compound; symmetry; method; remark; electrooptic constant r23 [pm/V]; electrooptic constant r13 [pm/V]; electrooptic constant r42 [pm/V]; electrooptic constant r51 [pm/V]; electrooptic constant r11 [pm/V]; electrooptic constant r31 [pm/V]
ordered Cd0.5Zn0.5Te0.5Se0.5; Cc; r2SCAN and r2SCAN+rVV10; signs depend on the cell's orientation; -3.88; 3.88; -3.76; 3.74; 0.29; 0.25